First-principles data

With LDA, we obtain for a (100)-oriented surface of orthorhombic Pb2SnS3 (Immm) (d_slab = 8.3 Å) an electron affinity of 3.60 eV.
Calculations on a two-dimensional (2D) nanosheet of orthorhombic Mo2S3Se (Pmc21) (2L) with HSE06+D3 (remark: doubtful) yield an electron affinity of 4.54 eV.
With r2SCAN, we obtain for the (001) surface of K2VBr6 (C2/m) (5.9 Å film) an electron affinity of 5.66 eV.
With PBEsol, we obtain for the point defect Ge_Sn in a sheet of SnPtO4 (dopant: Ge, 16.7%) an electron affinity of 5.22 eV.